Computed values

Sr3Sn5 (space group Cmcm) by LDA (remark: doubtful: it includes the strain energy of another functional's geometry) → energy of formation -0.64 eV per atom
CuMnSeTe (space group Cm), neutral Se-on-Te antisite, 32-atom cell, from the pure elements by GGA-PBEsol → defect formation energy -0.39 eV
Al₄HfNi₂Y (space group Amm2), neutral Al on the Ni site (next to 6 Al and 3 Hf), 32-atom cell, from the pure elements by r2SCAN+rVV10 → defect formation energy 1.77 eV
(100) HgS₄SeZn₄ surface (space group Imm2), 5.8 Å film by PET-OMAD-S (machine-learned potential) → surface energy 0.45 J/m²
(100) InSn₃ surface (space group I4/mmm), 9.3 Å film by PET-MAD-S 1.6 (machine-learned potential) → surface energy 0.33 J/m²
InGa5Al4P6Sb4 (space group Cm) by GGA-PBEsol → energy of formation -0.23 eV per atom
(112̄0) manganese selenide surface (space group P6₃/mmc), 5.6 Å film by PET-OMat-S (machine-learned potential) (remark: not the ground state) → surface energy 0.54 J/m²
As₂In₂Mg (space group P6₃/mmc) by PET-OMat-S (machine-learned potential) → energy of formation -0.26 eV per atom